First-principles data

r2SCANh gives YScN2 (Pmmn) (+1.5% isotropic strain within the (001) plane) a calculated minimum vertical band gap of 1.058 eV.

DFT-HSE06 predicts that W3Se2Te4 (P-6m2) (-2.4% strain along the [0001] axis, no transverse cell relaxation) has a calculated minimum vertical band gap of 0.614 eV.

mBJ+SOC predicts that zinc tin diphosphide (ZnSnP2) (P-4m2) (pressure: 4 GPa) has a calculated minimum vertical band gap of 1.433 eV. When ZnSnP2 (chalcopyrite, I-42d) is measured, the band gap is 1.45 eV (300 K, direct, undoped).

DFT-r2SCAN gives ZnCdAt4 (P2221) a calculated minimum vertical band gap of 2.162 eV.

HISS gives Hg4MgSe4Te (Imm2) a calculated minimum vertical band gap of 0.627 eV.

DFT-HSE06 gives WSi3O8 (Immm) a calculated minimum vertical band gap of 1.481 eV.

DD-r2SCANH predicts that GaAl5PAs5 (P3m1) (+1.2% isotropic strain within the (0001) plane) has a calculated minimum vertical band gap of 2.191 eV.

DFT-HSE06 gives NbRhGe (F-43m) a calculated minimum vertical band gap of 1.735 eV and an orientationally averaged effective hole mass (harmonic average) of 0.453 m_0.

evGW0@r2SCAN gives Zn4SSe3 (Cm) a calculated minimum vertical band gap of 2.968 eV.

DFT-r2SCAN gives barium zinc oxide (BaZnO2) (Cmcm) (+3% isotropic strain within the (010) plane) a calculated minimum vertical band gap of 2.663 eV.

SCAN+rVV10 gives CuAu-ordered GaAlAs2 (pressure: 4 GPa) a calculated minimum vertical band gap of 1.594 eV.

GFN1-xTB (tight binding) predicts that GeSiC2 (P-6m2) (remark: doubtful: it relaxed to a cell whose proportions differ from the given one's by over 8%) has a calculated minimum vertical band gap of 2.130 eV.

B3LYP predicts that PbB2GeO6 (R-3) has a calculated minimum vertical band gap of 6.265 eV, a G_VRH of 59.08 GPa, a VRH Young's modulus of 153.3 GPa, a stiffness matrix element C11 of 292.3 GPa, a stiffness matrix element C12 of 88.68 GPa and a stiffness matrix element C13 of 79.83 GPa.

optB86b-vdW gives Be2PN3 (Cmc21) (+0.75% uniaxial strain along [001]) a calculated minimum vertical band gap of 5.152 eV.

DD-r2SCANH gives ScAlN2 (C2/m) a calculated minimum vertical band gap of 2.964 eV.

DFT-HSE06 predicts that CsBe4As3 (P4/mmm) has a calculated minimum vertical band gap of 1.399 eV.

DFT-HSE06 gives carbon dioxide (CO2) (I-4m2) a calculated minimum vertical band gap of 10.44 eV.

DFT-r2SCAN gives InAl4Sb4As (Cm) a calculated minimum vertical band gap of 1.246 eV.

AM05 gives Sr2LiO2Br (R-3m) a calculated minimum vertical band gap of 3.423 eV.

DFT-HSE06 gives Ag2Ga2GeO6 (C2/m) (pressure: 9 GPa) a calculated minimum vertical band gap of 2.716 eV.

DFT-HSE06 gives Au2SiS3 (Cc) a calculated minimum vertical band gap of 3.112 eV and an orientationally averaged effective hole mass (harmonic average) of 0.731 m_0.

DFT-HSE06 gives Cu2InGaSe2Te2 (C2) (-3% isotropic strain within the (001) plane) a calculated minimum vertical band gap of 0.931 eV, a strain energy per atom of 15.49 meV/atom and a half-trace of the in-plane stress tensor (compression negative) of -3.200 GPa.

DFT-PBEsol predicts that Rb2InBiI6 (R-3) (-1.2% isotropic strain within the (11-20) plane) has a calculated minimum vertical band gap of 0.682 eV.

DFT-HSE06 predicts that Cs2Cd2SnTe4 (C2/m) (-3% strain along the [100] axis, no transverse cell relaxation) has a calculated minimum vertical band gap of 2.068 eV.